Simulation summary

Crystal  Symmetry  Case  Theory  Remark  Result
orthorhombic Ag3Sn  #59  Strukturbericht D0_a, b < c < a setting, shearing along [010] on (001), other stresses held at zero  r²SCAN  -  shear modulus (at small strain) 31 GPa
ZrF4 (amorphous)  -  reaction Zr(NMe2)* + F* + Ga(NMe2)3(g) → Zr(NMe2)2* + GaF(NMe2)2(g) at a top Zr atom (originally bonded to 6 F), A = 1.39 nm² per surface cell  rev-vdW-DF2//r²SCAN+rVV10  not checked against measurements; a state may be metastable; one site of one small amorphous model  reaction energy of the ligand's uptake 0.45 eV
InAlP2 (P-4m2) with C on 3.12% of the P sites (6.8×10²⁰ cm⁻³)  -  ordered alloy, periodic array of neutral dopants, at the undoped r2SCAN lattice, no spin-orbit coupling  LAK on r²SCAN geometries  not checked against measurements  band velocity relative to the undoped band's (corrected for the array's band folding, at the Fermi surface) 0.97; spectral weight kept by the unfolded band (at the Fermi surface) 97 %; share of the band on C (at the Fermi surface) 2.9 %; share of the band on the replaced atom before doping (at the Fermi surface) 2.4 %
3C-GaP  -  P vacancy defect adjacent to the H interstitial (Vac_P–H_i), defect charge +2, point group C3v  HSE06 at r²SCAN's lattice  -  bond length H-Ga (at the defect, 64-site cell, one k-point) 1.633 Å
amorphous SiO2 with 4.1 OH per nm²  -  etch step (*O)2Si(OH)2 + HF(g) → (*O)2SiF(OH) + H2O(g) (HF replacing OH), at a site where one Si atom starts bonded to O at 1.60, O at 1.63, O at 1.64, O at 1.64 Å, 1.45 nm² cell  r²SCAN+rVV10  this method missed its lab check on barriers; one patch of a glass that a learned potential made; one site of one small amorphous model; the surface is metastable, as it has a lower form  activation barrier (from the adsorbed state) 0.99 eV
single Sb adatom on the Nb(110) surface  -  -  r²SCAN+rVV10  this method missed its lab check on barriers  hopping diffusion barrier in the easiest direction 0.376 eV
free-standing (100) slab of polar orthorhombic (Pca21) HfO2 with 6 cation layers  -  polar along c, each face carrying 1 × 2 F in place of 1 O per 25 Å²  LDA on r²SCAN+rVV10 geometries  not checked against measurements; the bare film is only metastable  energy change from the bare film (per O replaced by 2 F, taking up HF and giving off H2O, negative if favorable) -2.855 eV
amorphous In-Ga-Zn-O (In:Ga:Zn = 2:3:1)  -  Zn atom (bonded to 4 O and 1 H; to 4 O without the defect; 2.03 Å from the defect) at an O vacancy holding one H (charge +1; as H on metal; the missing O was bonded to 2 Ga and 1 Zn; nearest metals Ga at 1.7 Å, Ga at 1.7 Å, Zn at 2.6 Å, Ga at 3.5 Å and Zn at 3.5 Å)  r²SCAN  such values missed their lab check; a learned potential made the glass; includes a lasting rearrangement of the glass  quadrupole coupling C_Q of ⁶⁷Zn -17.0 MHz; field-gradient asymmetry η 0.80
Sb-substituted Ge dangling-bond site (two Ge and one O back-bonds) near the GeO2/Ge(001) interface  -  located in Ge, interface 1 at a distance of 0.8 Å  HSE  one site in one model; this method missed its lab check  isotropic Sb-121 hyperfine coupling of the atom with the most spin (charge state +1) -211.5 MHz
CdF2(111)  -  reaction CdH* + F* → Cd vacancy + CdHF(g) at a top Cd atom (originally bonded to 7 F), A = 1.50 nm² per surface cell  r²SCAN+rVV10  not checked against measurements; a state may be metastable  desorption energy of the etch product 3.25 eV
product complex of the gas-phase protolysis Cu(P(CH3)3)(acac) + HCl → Cu(P(CH3)3)Cl + Hacac  -  singlet; Hacac: acetylacetone (enol), acac: acetylacetonate  r²SCAN-D4//ωB97X-D3(BJ)  not checked against measurements  enthalpy at 298 K relative to the separated reactants -80.2 kJ/mol
Langmuir–Hinshelwood reaction between NH3* and Br* giving NH2* and HBr* on Si-terminated HfSi(210) (axis convention b < c < a)  -  -  r²SCAN+rVV10//rev-vdW-DF2  the same calculation in rev-vdW-DF2 missed its lab check; a lower path, on which other bonds change too, may exist  activation barrier from the separately adsorbed reactants 2.29 eV